[DFT-PBEsol] Al occupying one Hf site in a monoclinic HfO2(010) stack with W(110) top and bottom electrodes and extra O at an areal density of 5.6 nm⁻², 6-fold O-coordinated site in m-HfO2, 3.0 Å from the electrode's outermost plane at interface 1, 9.4×10¹³ cm⁻² (remark: one site in one model): electron transfer to the electrode from the defect (QTAIM/Bader), number of electrons = -0.38, net atomic charge of Al from Bader analysis = 2.54 e
[DFT-HSE06] Al in place of Si in the a-SiO2 stack between Ru(0001) electrodes, with an added 1.1 O/nm², within the amorphous SiO2 layer, d = 5.0 Å from the electrode's outermost plane, interface 1, 4 O neighbours, 10.5×10¹³ cm^-2 (remark: one site in one model; includes another atom's leaving its site; run without spin): electron transfer to the electrode from the defect (QTAIM/Bader), number of electrons = -0.67, nearest-neighbour distance of the Al atom (Al–O) = 1.68 Å, net atomic charge of Al from Bader analysis = 2.57 e
[DFT-HSE06] N on O's site in a stack of amorphous HfO2 between TiN(001) electrodes, 2.4 Å from the electrode's outer plane at interface 1, at a site bonded to 2 Hf + 1 Ti, 8.6×10¹³ per cm² (remark: one site in one model; includes another atom's leaving its site): electron transfer to the electrode from the defect (QTAIM/Bader), number of electrons = -0.42, net atomic charge of N from Bader analysis = -1.76 e
[DFT-PBEsol] H substituting for O in a stack of amorphous Al2O3 sandwiched between W(110) electrodes, with 6.2 nm⁻² of excess O, 1.5 angstrom from the electrode's outer atomic plane at interface no. 1, bonding partners 1 Al and 3 W, 8.8×10¹³ per square centimetre (remark: one site in one model; the defect moves or rebonds away from this site): electron transfer to the electrode from the defect (QTAIM/Bader), number of electrons = 0.62, net atomic charge of H from Bader analysis = -0.56 e
[DFT-PBEsol] N-for-O substitution in a monoclinic HfO2(001) stack with TaN(001) electrodes on both sides, 2.1 angstrom from the electrode's outer atomic plane at interface no. 1, bonding partners 2 Hf and 1 Ta, 7.5×10¹³ per square centimetre (remark: one site in one model): electron transfer to the electrode from the defect (QTAIM/Bader), number of electrons = 0.36, net atomic charge of N from Bader analysis = -1.67 e
[DFT-HSE06] H substituting for O in a TiN(001)/monoclinic ZrO2(010)/TiN(001) stack, 1.8 angstrom from the electrode's outer atomic plane at interface no. 1, bonding partners 1 Ti and 2 Zr, 9.2×10¹³ per square centimetre (remark: one site in one model): electron transfer to the electrode from the defect (QTAIM/Bader), number of electrons = 0.30, net atomic charge of H from Bader analysis = -0.66 e
[DFT-r2SCAN] H interstitial in an Ru(0001)/amorphous Al2O3/Ru(0001) stack, N = 10.5×10¹³ cm⁻², 1.1 Å from the electrode's outermost plane at interface 1 (remark: one site in one model): electron transfer to the electrode from the defect (QTAIM/Bader), number of electrons = -0.27, nearest-neighbour distance of the H atom (H–Ru) = 1.89 Å, net atomic charge of H from Bader analysis = -0.30 e
[LAK] substitutional Al at the Hf site in amorphous HfO2 between two Pt(111) electrodes, within the amorphous HfO2 layer, d = 3.1 Å from the electrode's outermost plane, interface 1, 6 O neighbours, 9.9×10¹³ cm^-2 (remark: one site in one model; run without spin): electron transfer to the electrode from the defect (QTAIM/Bader), number of electrons = -0.44, net atomic charge of Al from Bader analysis = 2.60 e
[DFT-r2SCAN] an O vacancy in a stack of orthorhombic Hf0.5Zr0.5O2 between W(001) electrodes with 6.0 more O per nm², 8.9 Å from the electrode's outer plane at interface 2, in the orthorhombic Hf0.5Zr0.5O2, at a site bonded to 2 Hf + 1 Zr, 7.5×10¹³ per cm² (remark: one site in one model): electron transfer to the electrode from the defect (QTAIM/Bader), number of electrons = 0.81, shortest cross-vacancy distance d_Zr–Hf = 3.90 Å
[DFT-r2SCAN] V_O in the a-SiO2/Mo(110) stack (two Mo(110) electrodes, O excess of 1.8 nm⁻²), within the amorphous SiO2 layer, d = 3.6 Å from the electrode's outermost plane, interface 2, 2 Si neighbours, 8.9×10¹³ cm^-2 (remark: one site in one model): electron transfer to the electrode from the defect (QTAIM/Bader), number of electrons = -0.06, shortest distance between Si atoms across the vacancy = 2.52 Å
[LAK] V_O defect in the TaN(001)–a-Al2O3–TaN(001) sandwich, 2.1 angstrom from the electrode's outer atomic plane at interface no. 2, bonding partners 3 Al and 1 Ta, 8.0×10¹³ per square centimetre (remark: one site in one model; the defect moves or rebonds away from this site): electron transfer to the electrode from the defect (QTAIM/Bader), number of electrons = 1.27
[DFT-r2SCAN] H_O in an MIM capacitor (orthorhombic Hf0.5Zr0.5O2 insulator, TiN(111) electrodes), 0.9 angstrom from the electrode's outer atomic plane at interface no. 1, bonding partners 3 Ti and 1 Zr, 6.3×10¹³ per square centimetre (remark: one site in one model): electron transfer to the electrode from the defect (QTAIM/Bader), number of electrons = 0.39, nearest-neighbour distance of the H atom (H–Ti) = 2.01 Å, net atomic charge of H from Bader analysis = -0.78 e
[DFT-r2SCAN] V_O defect in the Ti3AlC(001)–a-HfO2–Ti3AlC(001) sandwich, within the amorphous HfO2 layer, d = 3.6 Å from the electrode's outermost plane, interface 2, 3 Hf neighbours, 7.2×10¹³ cm^-2 (remark: one site in one model): electron transfer to the electrode from the defect (QTAIM/Bader), number of electrons = 0.00, shortest distance between Hf atoms across the vacancy = 3.26 Å
[DFT-r2SCAN] V_O defect in the TiN(001)–a-Ta2O5–TiN(001) sandwich, within the amorphous Ta2O5 layer, d = 9.0 Å from the electrode's outermost plane, interface 1, 3 Ta neighbours, 8.6×10¹³ cm^-2 (remark: one site in one model; only metastable here): electron transfer to the electrode from the defect (QTAIM/Bader), number of electrons = -0.04, shortest distance between Ta atoms across the vacancy = 3.53 Å
[DFT-HSE06] V_O defect in the TiN(001)–a-Al2O3–TiN(001) sandwich, 2.0 angstrom from the electrode's outer atomic plane at interface no. 2, bonding partners 2 Al and 1 Ti, 8.6×10¹³ per square centimetre (remark: one site in one model): electron transfer to the electrode from the defect (QTAIM/Bader), number of electrons = 0.43
[DFT-r2SCAN] O vacancy in amorphous Al2O3 stack with Mo(110) electrodes, within the amorphous Al2O3 layer, d = 3.7 Å from the electrode's outermost plane, interface 1, 3 Al neighbours, 8.9×10¹³ cm^-2 (remark: one site in one model): electron transfer to the electrode from the defect (QTAIM/Bader), number of electrons = 0.84, shortest distance between Al atoms across the vacancy = 3.35 Å